First-principles data

1. LuBa2PO6 in Fm-3m: PET-OMat-S (machine-learned potential) cell volume per atom 12.9 Å³/atom
2. TiHfCSb in P-6m2: PBEsol bulk resistivity at room temperature 23.9 μΩ·cm
3. TiNb2HfN2 in Pm: PBEsol (remark: without LO-TO splitting) highest Γ-point phonon frequency 597 cm-1
4. Ga4TeSeS2 in R3m: vdW-DF-cx (remark: doubtful: it includes the strain energy of another functional's geometry) formation energy per atom -0.52 eV/atom